Formula  Symmetry  Functional  Remark  Result
Ba2(C2HO4)2(C2O4)·2H2O  P21/c  hybrid DFT (HSE06)  -  calculated energy gap 4.57 eV
LuAgSn  P6₃mc  DFT (r2SCAN)  metallic, and in good metals electrons carry most of the heat  electronic thermal conductivity from the Wiedemann–Franz law at 300 K 28 W/m·K; K/μ 1.84; vl 3.79 km s⁻¹; shear wave velocity 2.13 km s⁻¹; average sound velocity 2.37 km s⁻¹; Debye temperature θD 249 K; minimal lattice thermal conductivity (k_min) 0.56 W/m·K